Q: What does r²SCAN give for Rh2Ti4S9 (P-3c1)?
A: The lightness (L*) is 67, the CIELAB a* (+ red, − green) is 6, the colour coordinate b* is 3 and the C*_ab is 7.

Task: estimate the r2SCAN shifted to the HSE06 gap result for SnWO4 (P213).
Answer: n(0) 2.06, high-frequency dielectric constant ε_∞ 4.23, n at 589 nm 2.12, Abbe number V_d 24, direct absorption edge (α = 1 μm⁻¹) 4.74 eV and computed absorption onset energy minus bandgap 0.02 eV

Task: estimate the r²SCAN result for Y5SnS4 (I4/m).
Answer: lightness (L*) 60, CIELAB a* (+ red, − green) -1, colour coordinate b* -5 and C*_ab 5

Q: What does r2SCAN+rVV10 give for C11H14O5 (P2_1)?
A: The m*_DOS (electrons) is 2.1 mₑ, the N_C (300 K) is 7.5e+19 per cm³, the CB1–CB2 separation is 0.11 eV, the hole effective mass m_p* is 13 mₑ, the valence band DOS mass is 9.8 mₑ and the VB effective density of states at 300 K is 7.7e+20 per cm³.

Task: estimate the r2SCAN+U result for K2MnCl6 (Fm-3m).
Answer: ratio of bulk to shear moduli (K/G) 1.83, longitudinal elastic wave velocity (v_l) 3.45 km/s, S-wave velocity V_S 1.94 km/s, mean sound speed 2.16 km/s, Debye temperature T_D 219 K and κ_ph,min 0.47 W/(m K)

Q: What does r²SCAN give for La3RuGa2 (Pnma)?
A: The d_NN(La–Ru) is 2.63 Å and the d_NN(Ru–Ga) is 2.65 Å.

Task: estimate the r2SCAN+rVV10 result for Sr3PN (Pm-3m).
Answer: m*_DOS (electrons) 0.60 mₑ, N_C (300 K) 1.2e+19 per cm³, CB1–CB2 separation 0.00 eV, hole effective mass m_p* 0.54 mₑ, valence band DOS mass 1.0 mₑ and VB effective density of states at 300 K 2.6e+19 per cm³

Task: estimate the HSE result for C9H12OS5 (P-1).
Answer: computed smallest valence-to-conduction band separation at the same k-point 2.96 eV and computed band gap with SOC 2.96 eV

Task: estimate the r2SCAN+rVV10 result for PtGe2Te2S2 (C2/m).
Answer: V_zz(S) -14.1 ×10²¹ V/m², asymmetry parameter of the electric field gradient at S 0.83, magnitude of C_Q(S) 23.7 MHz and max. NQR freq. (S) 13.1 MHz

Task: estimate the r²SCAN result for PdPtCuSb (F-43m).
Answer: d_NN(Pd–Cu) 2.74 Å, d_NN(Pd–Sb) 2.74 Å and d_NN(Pt–Cu) 2.74 Å

Task: estimate the r2SCAN+rVV10 result for LiCrP2Se6 (C2).
Answer: avg. Bader charge (Li) 0.89 e, avg. Bader charge (Cr) 1.24 e, avg. Bader charge (P) 0.40 e and avg. Bader charge (Se) -0.49 e

Q: What does r²SCAN give for CaZnF4 (I41/amd)?
A: The ratio of bulk to shear moduli (K/G) is 4.88, the longitudinal elastic wave velocity (v_l) is 5.21 km/s, the S-wave velocity V_S is 2.09 km/s, the mean sound speed is 2.37 km/s, the Debye temperature T_D is 288 K and the κ_ph,min is 0.87 W/(m K).